tetragonal Y5Hf3N8 (P4/mmm, No. 123); r²SCAN; average volume per atom 13.3 Å³ per atom
rhombohedral Li6Bi7Te14 (R-3, No. 148); r²SCAN+rVV10; formation energy per atom -0.54 eV/atom
L11 PtAg; r²SCAN; bulk modulus 182 GPa
tetragonal BaSnSb2(111) surface (I4/mcm, No. 140); r²SCAN+rVV10; E_vac − EF 3.52 eV